Within transition-state theory on optB88-vdW//r²SCAN+rVV10, the reaction [C4H9S]* + HfCl4 → Cl* + [C4H9S]HfCl3 at a full inhibitor layer of butanethiol (bound by BuSH → C4H9S* + ½ H2; 6.1 per nm²) on bare Co(0001) slab (1.47 nm² cell, gas at 10 Pa) (remark: not checked against measurements; a higher saddle may lie on the way; an inhibitor lifts off the surface, over an unknown barrier; an unconfirmed saddle; the separated products may be too high; with estimated vibrations) is found to have a log10 of the net rate per site in s⁻¹ at 150 °C, for this reaction in the absence of competing ones of -20.0, a log10 of the net rate per site in s⁻¹ at 250 °C, for this reaction in the absence of competing ones of -16.3 and a log10 of the net rate per site in s⁻¹ at 350 °C, for this reaction in the absence of competing ones of -13.7.

a free pair of neutral boron and manganese atoms (lowest electronic state found) was studied in scalar-relativistic r²SCAN, where its E_HOMO at R = 1.4 Å equals -4.40 eV, its E_HOMO at R = 1.5 Å equals -4.73 eV and its E_HOMO at R = 1.6 Å equals -4.89 eV.

the gas-phase reaction C2H6 → C2H4 + H2 was studied in rev-vdW-DF2//PBE0-D3(BJ) (remark: not checked against measurements), where its 298 K enthalpy of reaction equals 130.2 kJ mol⁻¹.

V_O near the a-Al₂O₃/a-SiO₂ interface (5.2 Å into the amorphous Al2O3 from interface 1, at a site bonded to 4 Al) was studied in TASK (remark: one site in one model; a metastable level in HSE06; the same calculation in HSE06 missed its lab check), where its thermodynamic transition level ε(0/-1) relative to the valence band maximum of amorphous Al₂O₃ equals 4.76 eV.